- hafnium diboride (P6/mmm, No. 191), (10-10) surface, AlB2-type structure, 16.3 Å slab, relaxed in the 1×1 cell, cut between atomic planes 0.91 Å apart, with Hf outermost on one side and B on the other, on the side cut with Hf outermost, for the B atom 0.82 Å below the outermost atom: r2SCAN meta-GGA (remark: r2SCAN probably overstates the clean faces' magnetism) vertical shift from the bulk lattice site (positive towards the vacuum) 0.02 Å, lateral displacement relative to the bulk-terminated position 0.00 Å, QTAIM atomic charge -1.26 e, d_min(B-B) 1.811 Å
- titanium monosilicide (Pnma, No. 62), vacancy-mediated nickel diffusion, on Si's site, paired with a vacancy of Si, axes b < c < a: PBEsol on r2SCAN geometries (remark: not checked against measurements) vacancy–solute binding energy, positive for attraction 0.11 eV